Calculated properties

## (11-20) Cd2ZnSSe2 surface (P3m1, trigonal), thickness t = 10.3 Å
DFT-PBEsol results
theoretical band-gap energy: 1.49 eV